DFT-PBEsol run on rutile-type ZrO2, (001) biaxial strain, ε = -0.75% finished: lowest zone-centre optic mode frequency (negative when imaginary) = 99.47 cm⁻¹, mean high-frequency relative permittivity = 5.163, orientationally averaged refractive index in the long-wavelength limit = 2.272, optical birefringence (extraordinary minus ordinary) = 0.138; vs observed: unstrained ZrO2 (baddeleyite, P21/c): size of the birefringence = 0.07 (greatest minus least index); unstrained ZrO2 (phase not stated): electronic permittivity = 4.8 (refractive index squared), refractive index = 2.19 (average index)
DFT-PBE run on In5GaAlN7 (R3m) finished: lowest zone-centre optic mode frequency (negative when imaginary) = 42.80 cm⁻¹